Simulation summary

crystal & space group & theory & V/N [Å³/atom] \\
\hline
Mo3W4 & I4/mmm & MACE-MPA-0 (machine-learned potential) & 15.9 \\